* YPt2Pd3 in R-3m, (0001) surface, 14.0 Å film: hybrid DFT (HSE06) (remark: doubtful: it includes the strain energy of another functional's geometry) surface energy per unit area 1.4 J/m²
* YRhAu2 in I4/mmm, (100) surface, 6.0 Å film: hybrid DFT (HSE06) (remark: doubtful: it includes the strain energy of another functional's geometry) surface energy per unit area 1.7 J/m²